EV93 run on Ga2SrB2O7 (R32) (remark: doubtful) finished: orientationally averaged effective hole mass (harmonic average) = 8.292 m0
PBEsol run on Zn3V2O8 (P-1) finished: lowest zone-center optical phonon frequency (negative if imaginary) = 61.72 1/cm
PBEsol run on SnGaCo (F-43m) finished: heat of formation = -0.2 eV atom⁻¹
PBEsol run on ordered Ga0.25Al0.75P0.5As0.5 (Amm2) finished: average volume per atom = 22 Å³/atom